First-principles data

Calculations on an O atom (bonded to 3 Ga; 3.40 Å from the defect) at an O vacancy (charge 0; the missing O was bonded to 1 In and 2 Ga; nearest metals Ga at 1.8 Å, In at 1.8 Å, Ga at 2.6 Å, Ga at 3.3 Å and Ga at 3.3 Å) in amorphous In-Ga-Zn oxide (In:Ga:Zn = 1:4:1) with DFT-r2SCAN (remark: not checked against measurements; a learned potential made the glass; with the core hole its sign may differ) yield a ΔEB(O 1s, initial state) with respect to the pristine-film O average of -0.34 eV and an initial-state O 1s core-level binding energy shift relative to the same atom in the defect-free structure of 0.07 eV. With DFT-r2SCAN, we obtain for an O atom (bonded to 2 In, 1 Ga and 1 Zn; to 2 In, 1 Ga and 2 Zn without the defect; 3.39 Å from the defect) at interstitial H (charge -1; as a hydroxyl; nearest metals Zn at 2.4 Å, Zn at 2.5 Å, Ga at 2.5 Å, In at 2.8 Å and Ga at 3.0 Å) in amorphous phase of In-Ga-Zn-O with 2:1:3 cation stoichiometry (remark: not checked against measurements; a learned potential made the glass; metals trap two of the electrons, and in HSE06 such forms are almost never as stable as charge +1; includes a lasting rearrangement of the glass; without the cell's charged background, about 0.2 eV higher per unit of positive charge; with the core hole its sign may differ) a ΔEB(O 1s, initial state) with respect to the pristine-film O average of -0.06 eV and an initial-state O 1s core-level binding energy shift relative to the same atom in the defect-free structure of -0.19 eV. With DFT-r2SCAN, we obtain for an O atom (bonded to 1 Ga and 2 Zn; 2.27 Å from the defect) at an O vacancy (charge +2; the missing O was bonded to 1 In and 3 Zn; nearest metals Zn at 2.2 Å, In at 2.2 Å, Zn at 2.3 Å, Zn at 2.3 Å and In at 2.8 Å) in amorphous In-Ga-Zn oxide (In:Ga:Zn = 5:1:3) (remark: not checked against measurements; a learned potential made the glass; without the cell's charged background, about 0.2 eV higher per unit of positive charge; with the core hole its sign may differ) a ΔEB(O 1s, initial state) with respect to the pristine-film O average of 0.28 eV and an initial-state O 1s core-level binding energy shift relative to the same atom in the defect-free structure of 0.46 eV. Calculations on an O atom (bonded to 3 In and 1 Zn; 2.63 Å from the defect) at an O vacancy holding two H (charge +2; as one H on metal and a hydroxyl; the missing O was bonded to 2 In and 1 Zn; nearest metals Zn at 1.9 Å, In at 2.3 Å, In at 2.5 Å, Zn at 2.7 Å and In at 3.4 Å) in In-Zn-O in the amorphous phase (In:Zn at. ratio 5:1) with DFT-r2SCAN (remark: not checked against measurements; a learned potential made the glass; without the cell's charged background, about 0.2 eV higher per unit of positive charge; with the core hole its sign may differ) yield a ΔEB(O 1s, initial state) with respect to the pristine-film O average of 0.43 eV and an initial-state O 1s core-level binding energy shift relative to the same atom in the defect-free structure of 0.20 eV.